alpha-osmium tetraphosphide (P2₁/c), manganese on the osmium site, 1 in every 6 substituted / DFT-r2SCAN / a-axis lattice constant 4.690 angstrom / lattice constant b 4.687 angstrom / length of lattice vector c 7.119 angstrom / mean distance between the dopant and its 6 nearest neighbours 2.365 angstrom / volumetric strain based on volume per atom -0.561 %
Sn₃Ge₇Si₂ (C2) / DFT-r2SCAN / a-axis lattice constant 5.843 angstrom / lattice constant b 17.64 angstrom / length of lattice vector c 5.842 angstrom
YScO3 (Pnma), La substituting for Sc, 1 in 8 / DFT-r2SCAN / a-axis lattice constant 5.762 angstrom / lattice constant b 8.082 angstrom / length of lattice vector c 5.463 angstrom / mean distance between the dopant and its 6 nearest neighbours 2.327 angstrom / volumetric strain based on volume per atom 3.843 %
Co₅Si₃ (P6₃/mcm) / DFT-r2SCAN / a-axis lattice constant 6.606 angstrom / length of lattice vector c 4.628 angstrom
Co₆AgCu₇ (Amm2), aluminum on the cobalt site (site 6 of 6), Al doping level: 16.7% / DFT-PBEsol / a-axis lattice constant 4.105 angstrom / lattice constant b 2.567 angstrom / length of lattice vector c 30.65 angstrom / mean distance between the dopant and its 12 nearest neighbours 2.533 angstrom / volumetric strain based on volume per atom 1.626 %
FePt₃Ga (C2/c) / DFT-r2SCAN / a-axis lattice constant 4.490 angstrom / lattice constant b 14.84 angstrom / length of lattice vector c 4.491 angstrom / ρ 16.17 g/cm3 / mean distance to the closest neighbouring atom 2.607 angstrom / interaxial angle β in the conventional cell 102.8 deg
Ta₂Mn₃Ge (R3̄m), titanium on the tantalum site, 1 in every 8 substituted / DFT-r2SCAN (remark: doubtful) / a-axis lattice constant 4.926 angstrom / length of lattice vector c 11.96 angstrom / mean distance between the dopant and its 16 nearest neighbours 2.910 angstrom / volumetric strain based on volume per atom 0.443 %
UCu₄Al₈ (I4/mmm), manganese on the copper site, 1 in every 8 substituted / DFT-PBEsol (remark: doubtful) / a-axis lattice constant 8.707 angstrom / length of lattice vector c 5.073 angstrom / mean distance between the dopant and its 10 nearest neighbours 2.560 angstrom / volumetric strain based on volume per atom -0.602 %
SOD-zinc oxide, sulfur on the oxygen site, 1 in every 12 substituted / DFT-r2SCAN / a-axis lattice constant 5.671 angstrom / mean distance between the dopant and its 4 nearest neighbours 2.254 angstrom / volumetric strain based on volume per atom 4.184 %
LaPtPdIn (P6̄m2), gold on the platinum site, 1 in every 8 substituted / DFT-r2SCAN / a-axis lattice constant 4.655 angstrom / length of lattice vector c 9.461 angstrom / mean distance between the dopant and its 11 nearest neighbours 3.070 angstrom / volumetric strain based on volume per atom 0.515 %
HfZr₂MoN₄ (P3m1) / DFT-r2SCAN / a-axis lattice constant 3.088 angstrom / length of lattice vector c 11.04 angstrom
pyrochlore lanthanum stannate, potassium on the lanthanum site, 1 in every 8 substituted / DFT-r2SCAN / a-axis lattice constant 10.76 angstrom / mean distance between the dopant and its 8 nearest neighbours 2.720 angstrom / volumetric strain based on volume per atom 0.878 %
MgH₄O₂I₂ (C2/m), selenium on the iodine site, 1 in every 6 substituted / DFT-HSE06 / a-axis lattice constant 10.22 angstrom / lattice constant b 8.838 angstrom / length of lattice vector c 4.233 angstrom / mean distance between the dopant and its 2 nearest neighbours 2.686 angstrom / volumetric strain based on volume per atom -1.613 %
Ba₂Ir₂BSn₂ (C2/m), lead on the tin site, 1 in every 8 substituted / DFT-r2SCAN / a-axis lattice constant 12.46 angstrom / lattice constant b 4.619 angstrom / length of lattice vector c 8.162 angstrom / mean distance between the dopant and its 3 nearest neighbours 2.740 angstrom / volumetric strain based on volume per atom 0.318 %
Ga₂SSe₂ (Imm2), arsenic on the selenium site, 1 in every 18 substituted / DFT-r2SCAN / a-axis lattice constant 3.828 angstrom / lattice constant b 11.38 angstrom / length of lattice vector c 5.566 angstrom / mean distance between the dopant and its 3 nearest neighbours 2.413 angstrom / volumetric strain based on volume per atom -0.280 %
La₂Ni₃MnSi₄ (P4̄m2) / DFT-r2SCAN / a-axis lattice constant 4.079 angstrom / length of lattice vector c 9.969 angstrom / ρ 6.218 g/cm3 / mean distance to the closest neighbouring atom 2.544 angstrom / Ni–neighbour distance averaged over the 4 closest atoms 2.381 angstrom
MgYGe (I4/mmm), tin on the germanium site, 1 in every 10 substituted / DFT-r2SCAN / a-axis lattice constant 4.205 angstrom / length of lattice vector c 15.33 angstrom / mean distance between the dopant and its 9 nearest neighbours 3.047 angstrom / volumetric strain based on volume per atom 1.536 %
Nb₂MoSe₂Te₄ (P3m1), bismuth on the tellurium site (site 3 of 4), 1 in every 16 substituted / r2SCAN+rVV10 / a-axis lattice constant 3.508 angstrom / length of lattice vector c 21.58 angstrom / mean distance between the dopant and its 3 nearest neighbours 3.010 angstrom / volumetric strain based on volume per atom -0.611 %
V₂CdBr₆, titanium on the vanadium site in a sheet, 1 in every 10 substituted / DFT-r2SCAN / a-axis lattice constant 3.883 angstrom / lattice constant b 20.29 angstrom / height difference Δz between the highest and lowest atoms 3.088 angstrom / mean distance between the dopant and its 6 nearest neighbours 2.705 angstrom / relative change in area per atom 0.399 %
HfNbS₂Te₂ (Cm) / r2SCAN+D3(BJ) / a-axis lattice constant 14.00 angstrom / lattice constant b 3.639 angstrom / length of lattice vector c 6.319 angstrom / ρ 6.580 g/cm3 / mean distance to the closest neighbouring atom 2.596 angstrom / S–neighbour distance averaged over the 3 closest atoms 2.488 angstrom
CdHg₃ZnTe₅ (Imm2) / DFT-HSE06 / a-axis lattice constant 4.581 angstrom / lattice constant b 4.584 angstrom / length of lattice vector c 32.41 angstrom / ρ 6.917 g/cm3 / mean distance to the closest neighbouring atom 2.793 angstrom / shortest interatomic distance 2.701 angstrom
Pb₃SnSeTe₃ (P4mm), sulfur on the tellurium site (next to 6 Pb), 1 in every 12 substituted / DFT-r2SCAN / a-axis lattice constant 4.514 angstrom / length of lattice vector c 12.87 angstrom / mean distance between the dopant and its 6 nearest neighbours 3.091 angstrom / volumetric strain based on volume per atom -1.773 %
MgLa₉Sn₂ (P4/mmm) / DFT-r2SCAN / a-axis lattice constant 5.081 angstrom / length of lattice vector c 15.14 angstrom
dimanganese arsenide (F4̄3m) / DFT-PBEsol (remark: doubtful) / a-axis lattice constant 5.461 angstrom / ρ 7.538 g/cm3 / mean distance to the closest neighbouring atom 2.365 angstrom / shortest interatomic distance 2.365 angstrom